At the scalar-relativistic ωB97M-V level, a two-atom system of uncharged F and Rb in free space (state: lowest found, energy reference: free atoms) (remark: not checked against measurements) shows an interatomic potential at 1 Å of 49.92 eV, an interatomic potential at 1.1 Å of 30.63 eV, an interatomic potential at 1.2 Å of 18.94 eV, an interatomic potential at 1.3 Å of 11.40 eV, an interatomic potential at 1.4 Å of 6.197 eV and an interatomic potential at 1.5 Å of 2.476 eV.
According to ωB97M-V//r2SCAN+rVV10, HfCl4 adsorbed on GaN(0001) with OH on 3/4 of the top Ga atoms and H2O on the remaining 1/4 (non-dissociative adsorption, θ = 0.95 nm⁻²) (remark: not checked against measurements; the slab has an unscreened polarization field; the surface is metastable, as it has a lower form; a bond of the surface opens) has a ΔE_ads (negative means binding) of -2.40 eV.
At the DFT (r2SCAN) level, carbon replacing silicon at the Shockley partial of 90° character in cubic Si (silicon) (space group No. 227) (Burgers vector 1/6⟨112⟩, line along ⟨110⟩, glide plane (111), core structure: glide set, with the double-period reconstruction, one defect per 15.4 Å of line) (remark: this method missed its lab check) shows a defect–dislocation interaction energy at defect charge q = 0, with attraction counted as positive of 0.90 eV.
According to DFT (r2SCAN), LuNi2 Laves phase (space group No. 227) (structure optimized with r2SCAN) has an average carrier speed at the Fermi level of 3.53 ×10⁵ m/s.
At the optB88-vdW//rev-vdW-DF2 level, the reaction TiCp(NH)Cl* → TiCp(NH)* + Cl* on N/Ti-terminated TiN(100) (remark: this method puts whole depositions too far uphill) shows an energy of reaction with all species adsorbed separately of 0.83 eV.
According to HSE06 on r2SCAN+rVV10 geometries, Lu:HfO2 in the non-polar Pbcn phase, with Lu on 6.25% of cation sites and compensating V_O on 1.56% of O sites (0 GPa, Hf30Lu2O63 quasirandom supercell, single configuration) (remark: not checked against measurements) has an energy of the highest filled state with respect to the polar Pca2_1 phase's, with the anions as the alignment reference of -0.31 eV and a CBM relative to the polar Pca21 phase's CBM, anion-aligned of -0.08 eV.
At the rev-vdW-DF2 level, Al(iPr-amd)Cl adsorbed on Al/Ni-terminated NiAl(110) (iPr-amd: N,N'-diisopropylacetamidinate) (remark: this method missed its lab check) shows a ΔEf (vs. Al(s), CH4(g), NH3(g), HCl(g), H2(g)) of 2.85 eV.
At the B2GP-PLYP-D3(BJ)//ωB97X-D3(BJ) level, the gas-phase dissociative ionization e⁻ + ReOF3 → ReOF2⁺ + F + 2 e⁻ (remark: not checked against measurements; a ground state's spin is unsure) shows a thermodynamic threshold energy at 0 K of 13.75 eV.
At the B2GP-PLYP-D3(BJ)//ωB97X-D3(BJ) level, the gas-phase dissociative electron attachment e⁻ + BMe2(NEt2) → BMe(NEt2)⁻ + CH3 (remark: not checked against measurements) shows a thermodynamic threshold energy at 0 K of 4.46 eV.
According to r2SCAN+rVV10 with HSE06 band edges, a Cu dopant on a Ga site in gallium antimonide-I (dopant-favourable growth limit, (Δμ_Cu, Δμ_Ga) = (-0.02, -0.42) eV with respect to the elements) (remark: an unsure finite-size correction; not checked against measurements) has a defect formation energy ΔHD,q (q = 0, EF = EV) of 1.16 eV, a defect formation energy ΔHD,q (q = -1, EF = EV) of 1.29 eV, a defect formation energy ΔHD,q (q = -2, EF = EV) of 1.58 eV and a midgap formation energy of 0.70 eV.
At the ωB97M-V//r2SCAN+rVV10 level, the reaction O-H* + Hf(MeCp)2Me(OMe) → O-Hf(MeCp)2(OMe)* + CH4 (Hf(MeCp)2Me(OMe) = methoxo(methyl)bis(methylcyclopentadienyl)hafnium) on a-TiO2 slab with 4.1 surface OH per nm² (1.46 nm² supercell) (remark: r2SCAN+rVV10 missed its lab check on barriers; one patch of a glass that a learned potential made) shows an Ea from the adsorbed state of 0.58 eV and a transition-state energy relative to the separated reactants of -1.17 eV.
According to transition-state theory on r2SCAN+rVV10 (no better than guessing on published processes), the initial uptake of MoCl5 after the inhibitor pyridine (100 Pa; a full layer wherever it stays) on Mo(110) (clean) vs. a-Ta2O5 (4.7 OH nm⁻²) (precursor partial pressure 10 Pa) (remark: this method missed its lab check on sticking probabilities; first steps on ideal surfaces, not a film's selectivity; one patch of a glass that a learned potential made; the limits are for a further step that takes 1 s or no time; the slab has a lower form; this approach missed its lab check on selectivity; uptake on Mo(110) may be too high; uptake on Ta2O5 may be too high) has a lower bound on log10 of the ratio of uptake rates, Mo(110) to Ta2O5, at 550 °C of -4.7 and an upper limit of log10 of the uptake rate on Mo(110) over that on Ta2O5 at 550 °C of 0.0.
At the hybrid DFT (HSE06) level, a N vacancy defect neighboring a P dopant on a Si site in β-silicon nitride (charge -3, spin 1/2, on the N site with 3 Si at a mean 1.74 Å, about Cs symmetry, nucleus: Si with 4 N at 1.72 to 1.74 Å, 4.52 Å from the atom with the most spin, mean of 2 alike) (remark: its atoms moved far from the named sites; the isotropic part lacks core polarization) shows an A_iso(²⁹Si) of -15.4 MHz and an A_dip(²⁹Si) (A∥ = A_iso + 2A_dip) of -1.12 MHz.
At the DFT (r2SCAN) level, an In atom (bonded to 4 O; to 5 O without the defect; 2.17 Å from the defect) at an O vacancy (charge +2; the missing O was bonded to 1 In, 1 Ga and 1 Zn; nearest metals Zn at 1.9 Å, In at 2.2 Å, Ga at 2.5 Å, Ga at 3.2 Å and Ga at 3.3 Å) in amorphous InGaZnO4 of low density (4.75 g/cm³) (remark: such values missed their lab check, which had only other elements; a learned potential made the glass) shows a ¹¹⁵In quadrupolar coupling constant C_Q of -209 MHz and an EFG asymmetry parameter η of 0.10.
According to r2SCAN+rVV10, a freestanding (001)-oriented Hf0.5Zr0.5O2 thin film 8 cation layers thick, cut from the ferroelectric orthorhombic Pca2_1 phase (polar c axis, alternating Hf and Zr planes, 2 H2O adsorbed on each surface per 26 Å² cell, surfaces labeled by the as-cut polarization) (remark: not checked against measurements; the film left that phase as it relaxed, and what it became depends on the search) has a CN_eff (cation layer 1 from the polarization's positive face) of 6.7, a CN_eff (cation layer 2 from the polarization's positive face) of 6.7, a CN_eff (cation layer 3 from the polarization's positive face) of 6.7, a CN_eff (cation layer 4 from the polarization's positive face) of 6.7, a CN_eff (cation layer 5 from the polarization's positive face) of 6.7 and a CN_eff (cation layer 6 from the polarization's positive face) of 6.7.
At the ωB97M-V//ωB97X-D3(BJ) level, the gas-phase dissociation tBuSH⁺ → CH3C(CH2)(CH3)SH + H⁺ (parent molecule: tert-butanethiol) (remark: not checked against measurements) shows a reaction energy for dissociation at 0 K of 8.81 eV.